r²SCAN run on intermetallic CaNi₃Sn₂ [No. 194] finished: permittivity at 633 nm (ε1) = -2.9, permittivity at 633 nm (ε2) = 11
r²SCAN run on yttrium iron phosphide YFe₂P₂ [No. 139] finished: elastic constant (C11) = 284 GPa, elastic constant (C12) = 36.5 GPa, elastic constant (C13) = 48.2 GPa, elastic constant (C33) = 163 GPa, elastic constant (C44) = 121 GPa, elastic constant (C66) = 141 GPa